First-principles data

- BiSeI(010) slab (space group No. 62), 6.3 Å slab: DFT-LDA ionization energy 5.76 eV; vs experiment: BiSeI (Pnma): ionisation energy = 6.3 eV (approximate; BiOI contamination observed on sample surface)
- Ge₂SbAuTe₅ (space group No. 156): GGA-PBE DOS within ~0.2 eV of EF 0.655 states/eV per atom
- C14 CrBe₂(101̄0) slab, 7.3 Å slab: vdW-DF-cx (remark: doubtful: it includes the strain energy of another functional's geometry) E_surf 4.07 J/m2
- AuCoSi₂ (space group No. 31): PET-OMat-S (machine-learned potential) (remark: without LO-TO splitting) highest optical phonon frequency at Γ 410 cm-1
- Ga₂PN (space group No. 115): PBE+D3 ΔE_mix vs. F4̄3m GaP and F4̄3m GaN 216.9 meV atom⁻¹
- InSbSeTe₂ (space group No. 160): DFT-LDA softest optical mode frequency at q = 0 (negative if unstable) 44.35 cm-1
- ordered Hf₀.₅Zr₀.₅Se₂, neutral Hf-on-Zr antisite defect (Hf_Zr) in a sheet, supercell size: 36 atoms, reference: pure elements: SevenNet-l3i5 (machine-learned potential) defect formation enthalpy ΔHf -0.06 eV
- MgAgAs-type SnAuSc(110) slab, 11.3 Å slab: vdW-DF-C09 (remark: doubtful: it includes the strain energy of another functional's geometry) E_surf 1.67 J/m2
- Pt₃Ta (space group No. 59), Zn on the Pt site (Zn_Pt) (site 2 of 2), 8.33% Zn-doped: GGA-PBEsol DOS within ~0.4 eV of EF 0.453 states/eV per atom
- Au₄ZrLu (space group No. 12): GGA-PBE E_form -0.75 eV/atom
- 3R-MoS₂ (space group No. 160): HSE computed band-gap energy 1.33 eV
- CuSnO2 (space group P4mm), sheet, 3 layers: DFT-LDA (remark: doubtful) cleavage energy Ecl 0.50 J/m2